Calculations on Sn2PtMn5 [P-4m2, no. 115] with r²SCAN yield a total magnetic moment per atom of 1.33 μ_B/atom.
With HSEsol, we obtain for AgNaC2 [P4/mmm, no. 123] a total magnetic moment per atom of 0.00 μ_B/atom.
With r²SCAN, we obtain for Fe3Co3Pd2 [R-3m] a calculated density of 9.17 g/cm3, an E_hull (compound itself excluded from the hull) of 229 meV/atom, a cohesive energy of 4.50 eV/atom and a density of states at the Fermi level of 0.60 per eV per atom.
With HSE, we obtain for Sr5As3H [P63/mcm, no. 193] a calculated Eg^dir of 1.31 eV.
Calculations on Mg4SrGeSb2 [R-3m, no. 166] with r²SCAN yield a ΔEf of -0.71 eV/atom.
With HSE, we obtain for BaGeH3 [C2/m, no. 12] a calculated band-gap energy of 1.85 eV.
With r2SCAN+U, with Eu²⁺ and U = 5 eV, we obtain for Sc2Eu2O5 [Ima2, no. 46] an energy position of the first unoccupied 4f state from r²SCAN+U of 12.3 eV and a r2SCAN+U energy of the highest occupied 4f state of 1.7 eV.
Calculations on ScNa2RbF6 [R3, no. 146] with r²SCAN yield a calculated band-gap energy of 7.61 eV.
With r²SCAN, we obtain for PbF4 [P62, no. 171] a calculated density of 7.44 g/cm3, an E_hull (compound itself excluded from the hull) of 34 meV/atom and a cohesive energy of 3.29 eV/atom. Experimentally, PbF4 (I4/mmm) has a density of 6.7 g/cm³ and a cohesive energy of 3.02 eV per atom (heats of formation).
Calculations on vacancy-ordered double perovskite TiCs2Br6 with HSE yield a calculated band-gap energy of 2.70 eV. Experiment gives it a band gap of 1.82 eV.
Calculations on Mn2O3 [C2/c, no. 15] with r2SCAN+U+rVV10 yield an E_hull (compound itself excluded from the hull) of 32 meV/atom.
With r²SCAN, we obtain for Co3Te8 [R-3, no. 148] a maximum on-site magnetic moment of 0.57 Bohr magnetons, a μ0M of 0.04 T, a modulus of the electron spin polarization P(EF) of 88 % and an E(lowest non-FM order) − E(FM) of 3 meV per magnetic atom.
With r2SCAN+U+rVV10, we obtain for CrYO4 [I41/amd, no. 141] a total magnetic moment per atom of 0.17 μ_B/atom.
With HSE, we obtain for Pd2AcKO4 [P4/mmm, no. 123] a calculated Eg^dir of 1.72 eV.
Calculations on TlKCl2 [Fd-3m, no. 227] with HSE yield a calculated Eg^dir of 5.01 eV.
With r2SCAN+rVV10, we obtain for RaPtI6 [C2/c] (gap: HSE06, wavelength: 589, thickness: 500) a calculated Kane energy parameter of the lowest vertical band-to-band transition of 0.00 eV.
Calculations on ZnCu2Mn [Fm-3m, no. 225] with r²SCAN yield a maximum on-site magnetic moment of 3.84 Bohr magnetons, a μ0M of 0.90 T, a modulus of the electron spin polarization P(EF) of 30 % and an E(lowest non-FM order) − E(FM) of 72 meV per magnetic atom.
With HSE, we obtain for Pb(SeO3)2 [P21/c] a calculated Eg^dir of 3.01 eV.
With r2SCAN+U, we obtain for CoFeF6 [P-1] a maximum on-site magnetic moment of 4.06 Bohr magnetons, a μ0M of 0.12 T and an E(lowest non-FM order) − E(FM) of -139 meV per magnetic atom.
Calculations on PbTl2NiSc5 [Cmcm, no. 63] with r²SCAN yield a calculated density of 7.50 g/cm3, an E_hull (compound itself excluded from the hull) of 5 meV/atom, a cohesive energy of 3.99 eV/atom and a density of states at the Fermi level of 0.62 per eV per atom.
Calculations on FeKSe2 [P21/c, no. 14] with r²SCAN yield a calculated band-gap energy of 1.09 eV.
With DD-r2SCANH, we obtain for VNa3O4 [Pmn21, no. 31] a DD-r²SCANH Eg(min. direct) − Eg(fundamental) of 0.06 eV.
Calculations on LaPbO2Cl [Cmcm, no. 63] with r2SCANh yield a ΔEf of -2.57 eV/atom.
Calculations on RbCsS3 [Cmc21, no. 36] with r2SCAN+rVV10 yield a calculated density of 3.34 g/cm3, an E_hull (compound itself excluded from the hull) of -8 meV/atom and a cohesive energy of 3.17 eV/atom.